- bare θ-TaN(0001), ending in Ta, surface Ta atom (bonded to H and 3 N, and to O of the adsorbate; level with the adsorbate-free surface's top heavy atom; one of 2 alike) beside reacted EtOH (split into C2H5O (on Ta) and H (on Ta)), adsorbed at a surface density of 1.12 × 10¹⁴ per cm²: r2SCAN ΔSCF on r2SCAN+rVV10 geometries (remark: its lab check passed, but had no case like this; the surface is metastable, as it has a lower form; other products may be lower) binding energy offset of the tantalum 4f7/2 photoemission peak from the substrate's own peak -0.47 eV, initial-state component of the Ta 4f7/2 binding energy shift with respect to the substrate line -0.03 eV, final-state component of the Ta 4f7/2 CLS (referenced to the substrate line) -0.44 eV